Calculated properties

An O atom (bonded to 4 Hf at 2.08 to 2.50 Å; 2.6 Å from the defect's centre; 3.7 Å into the amorphous HfO2 from the electrode's outer plane) at interstitial O (1.4 Å outside the electrode's outer plane) in a stack of amorphous HfO₂ film with W(110) top and bottom electrodes and 6.2 × 10¹⁴ cm⁻² of extra oxygen was studied in LAK ΔSCF on r2SCAN geometries (remark: atoms' shifts narrowly missed their lab check; one small model of the interface; the stack has a lower, rebuilt form), where its XPS binding-energy shift of O 1s from the same atom's defect-free value equals 0.03 eV.
The etch step (*Ge)(*GeH)2GeH + HCl(g) → (*GeH)2GeHCl + *GeH (HCl breaking the Ge-Ge back bond) on (110) surface of germanium with every outermost atom terminated by a single hydrogen atom (lateral cell size: 1.36 nm²) was studied in r2SCAN+rVV10, where its ZPE correction to the activation energy from the adsorbed state equals -0.05 eV, its ZPE correction to the transition-state energy relative to the separated reactants equals -0.03 eV, its ZPE correction to E_ads (before reaction) equals 0.02 eV and its ZPE(product) − ZPE(separated reactants) equals 0.05 eV.
Within PBEsol, F diffusion in bulk hcp Ru (remark: the same calculation in r2SCAN missed its lab check) is found to have an energy of F in the substitutional position above its ground-state configuration there of 0.00 eV and an interstitial F energy relative to the most stable F site there of 1.48 eV.
Within BEEF-vdW on rev-vdW-DF2 geometries, an ordered monolayer of the alcohol C10H5F17O (R-OH → RO* + H*, R = 1H,1H,2H,2H-perfluorodecyl, H* on a surface anion) on pristine (001) facet of monoclinic-phase HfO₂ (remark: not checked against measurements; the surface may rebuild to a lower form; a small difference, which magnifies errors) is found to have a ΔE_rxn per additional molecule for a coverage change from 2.53 to 3.79 nm⁻² (exothermic if negative) of -2.1 eV.
Within r2SCAN+rVV10, the polar Pca2₁ phase of ZrO₂ with 6.25 cat.% La and compensating vacancies on 1.56% of O sites (in-plane lattice fixed to the polar phase's (001) plane at +2% biaxial strain, most stable orientation of this phase, one Zr₃₀La₂O₆₃ special quasirandom structure) (remark: not checked against measurements) is found to have a shortest pseudocubic lattice parameter of 5.032 Å, a middle pseudocubic lattice parameter of 5.188 Å and a pseudocubic long-axis length of 5.406 Å.
The reaction Zr-O + NH3 → Zr-NH2 + H-O of one molecule with one Zr-O bond in non-crystalline Zr₂Al₂O₇ (transition state, typical 2.02 Å bond, attacked Zr [7 O], leaving O [1 Al, 2 Zr, 106° and 121° to the bond]) was studied in r2SCAN+rVV10 (remark: a learned potential made the glass; other bonds change too; the attacked bond doesn't fully break), where its net atomic charge on the attacked Zr (Bader) equals 2.65 e, its q_Bader(leaving O) equals -1.40 e, its Bader effective charge of the N atom originating from the molecule equals -1.49 e and its net Bader charge on the transferring H equals 0.57 e.
Within r2SCAN, an O atom (bonded to 1 In and 3 Zn; 3.18 Å from the defect) at interstitial H (charge -1; as a hydroxyl; nearest metals Zn at 2.4 Å, Zn at 2.4 Å, Zn at 2.5 Å, In at 2.5 Å and In at 3.1 Å) in amorphous InZnO_x (In/Zn = 5/1) (remark: not checked against measurements; a learned potential made the glass; metals trap two of the electrons, and in HSE06 such forms are almost never as stable as charge +1; includes a lasting rearrangement of the glass; without the cell's charged background, about 0.2 eV higher per unit of positive charge; with the core hole its sign may differ) is found to have an initial-state O 1s binding energy relative to the average for oxygen in the defect-free film of 0.39 eV and an O 1s binding energy shift in the initial-state approximation, relative to the same atom without the defect of 0.21 eV.
Within optB88-vdW on rev-vdW-DF2 geometries, an ordered monolayer of the phosphonic acid C8H19O3P (R-PO(OH)2 → RPO3* + H2, R = octyl) on bare Ni(111) (3.21 molecules per nm², 1 per cell) (remark: not checked against measurements) is found to have an energy of reaction per attached molecule starting from the unfunctionalised substrate and the gas (negative if downhill) of -1.73 eV.